compound  symmetry  method  result
Sr2YSbO6  R-3  DFT (r2SCAN)  mh* along the heaviest direction 3.57 m_e; vertical energy spacing from the valence band edge to the next band below 0.69 eV; minimum interband spacing to the next-higher band over near-edge electron states 1.45 eV; closest approach in energy of the top valence band to the next lower band around the VBM 0.12 eV
BaBeAlI7  P1  an optimally tuned hybrid (PBE-based)  tuned short-range Hartree–Fock exchange fraction 48.5 %; ⟨r²⟩ − ⟨r⟩² of the Wannier function used for tuning 2.34 Å²
EuSn3I8  R-3m  r²SCAN+rVV10, calibrated  δIS(¹¹⁹Sn) 4.06 mm/s
Li2Si6O13  Cc  r²SCAN+rVV10  heat of formation -2.94 eV atom⁻¹
Hg2AsBr  Pmma  r²SCAN+rVV10  calculated electronic band gap 0.69 eV
NaSrMoN3  Pna21  DFT (r2SCAN)  mass per unit volume 4.08 g/cm^3; crystal binding energy relative to isolated atoms 4.63 eV atom⁻¹
CuHgSBr  Pmc21  r²SCAN+D4  magnetic moment 0.00 μB/atom
ZrTi2O  Cmmm  PBEsol with the coupling to phonons  electronic heat capacity coefficient γel 8.04 mJ/(mol K²)
Lu2AsBr2  P-3m1  rev-vdW-DF2  mass per unit volume 7.37 g/cm^3; decomposition energy ΔEd (compound minus competing phases) -46 meV atom⁻¹; D(EF) 0.25 per eV per atom
Hf2Hg  I4/mmm  DFT (r2SCAN)  magnetic moment 0.00 μB/atom
Ba2CuSe  Cmcm  DFT (r2SCAN)  magnetic moment 0.00 μB/atom
Ba2TeO5  P4/mmm  hybrid DFT (HSE06)  calculated electronic band gap 3.78 eV